Formula & Symmetry & Case & Method & Remark & Surface energy γ [J m-2] & lab value \\
\hline
molybdenum diarsenide & C2/m, No. 12 & (100) face, slab thickness = 3.9 Å & LDA & doubtful: it includes the strain energy of another functional's geometry & 1.52 & - \\
KMnS$_2$ & C2/c, No. 15 & (001) face, slab thickness = 4.9 Å & revPBE & doubtful: it includes the strain energy of another functional's geometry & 0.16 & - \\
InBAlAs3 & Imm2 & (100) surface plane, film thickness 3.8 Å & PET-OMat-S (machine-learned potential) & - & 0.44 & - \\
PdMg$_3$ & Pm$\bar{3}$m, No. 221 & (111) face, slab thickness = 9.6 Å & SevenNet-0 (machine-learned potential) & - & 0.67 & - \\
CsGeBr$_2$Cl & Cm, No. 8 & (010) face, slab thickness = 4.0 Å & BLYP & doubtful: it includes the strain energy of another functional's geometry & 0.03 & - \\
InGaN$_2$ & Pmn2$_1$, No. 31 & (100) face, slab thickness = 8.4 Å & PBEsol & - & 1.44 & - \\
B1 silver chloride & - & (001) face, slab thickness = 21.8 Å & PET-MAD-S 1.6 (machine-learned potential) & - & 0.20 & - \\
Cu$_3$Al$_2$ & C2/m, No. 12 & (001) face, slab thickness = 12.7 Å & EAM (force field) & - & 1.56 & - \\
Cd$_2$ZnS$_2$Se & I$\bar{4}$m2, No. 119 & (100) face, slab thickness = 8.1 Å & PBEsol & - & 0.39 & - \\
strontium hafnate & Pnma, No. 62 & (001) face, slab thickness = 5.7 Å & PBEsol & - & 1.24 & - \\
PbZnSSe & P6$_3$mc, No. 186 & (10$\bar{1}$0) face, slab thickness = 10.2 Å & PBE & - & 0.14 & - \\
(100) HfTiGa2As2 surface & C2 & film thickness 4.4 Å & MACE-MPA-0 (machine-learned potential) & - & 0.72 & - \\
Na$_3$Pb$_2$ & C2/m, No. 12 & (110) face, slab thickness = 15.2 Å & LDA & - & 0.40 & - \\
GaAl2As2Sb & Cm & (010) surface, 8.4 Å film & PET-OMAD-S (machine-learned potential) & - & 0.64 & - \\
potassium hexafluoroplatinate(IV) & P$\bar{3}$m1, No. 164 & (10$\bar{1}$0) face, slab thickness = 20.4 Å & PET-MAD-S 1.6 (machine-learned potential) & - & 0.28 & - \\
WC-type niobium nitride & - & (11$\bar{2}$0) face, slab thickness = 5.9 Å & PBE & - & 2.80 & - \\
GeSiO$_4$ & C222$_1$, No. 20 & (110) face, slab thickness = 5.0 Å & PBEsol & - & 0.61 & - \\
bismuth disulfide & C2/m, No. 12 & (001) face, slab thickness = 4.4 Å & PET-OMat-S (machine-learned potential) & - & 0.07 & - \\
titanium dioxide-II & Pbcn, No. 60 & (010) face, slab thickness = 8.1 Å & SevenNet-0 (machine-learned potential) & - & 0.71 & TiO2 (rutile, P42/mnm): mean surface energy = 2.2 J/m² (anhydrous surface) \\
IrSbS & Pmn2$_1$, No. 31 & (100) face, slab thickness = 3.8 Å & LAK & doubtful: it includes the strain energy of another functional's geometry & 0.75 & - \\
rock-salt PbTe & Fm-3m & (001) surface, 9.7 Å film & PET-OMat-S (machine-learned potential) & - & 0.17 & - \\
sinoite (disilicon dinitride oxide) & - & (010) face, slab thickness = 5.5 Å & PET-OMat-S (machine-learned potential) & - & 2.03 & - \\
TiPdSi$_2$ & Pmn2$_1$, No. 31 & (100) face, slab thickness = 7.8 Å & PBEsol & - & 1.37 & - \\
In$_5$P$_4$Sb & I$\bar{4}$m2, No. 119 & (100) face, slab thickness = 8.5 Å & PET-OMat-S (machine-learned potential) & - & 0.48 & - \\
TaNbO$_5$ & Pmn2$_1$, No. 31 & (100) face, slab thickness = 7.7 Å & PET-OMAD-S (machine-learned potential) & - & 0.69 & - \\
CaCoNiAs$_2$ & I$\bar{4}$m2, No. 119 & (100) face, slab thickness = 8.0 Å & WC & doubtful: it includes the strain energy of another functional's geometry & 1.28 & - \\
δ-titanium hydride & - & (111) face, slab thickness = 23.0 Å & PBE & - & 1.27 & - \\
CoMnN$_2$ & R3m, No. 160 & (11$\bar{2}$0) face, slab thickness = 4.5 Å & SevenNet-l3i5 (machine-learned potential) & - & 1.09 & - \\
Mg$_4$GaBi & R$\bar{3}$m, No. 166 & (11$\bar{2}$0) face, slab thickness = 7.0 Å & PBE & doubtful: it includes the strain energy of another functional's geometry & 0.66 & - \\
B3 aluminum antimonide & - & (110) face, slab thickness = 4.4 Å & PBE+D4 & doubtful: it includes the strain energy of another functional's geometry & 0.65 & - \\
ZrNbCN & R3m & (11-20) surface, 4.8 Å film & r2SCAN & doubtful: it includes the strain energy of another functional's geometry & 3.03 & - \\
ZrSiC$_2$ & P6$_3$mc, No. 186 & (11$\bar{2}$0) face, slab thickness = 8.4 Å & PBEsol & - & 1.41 & - \\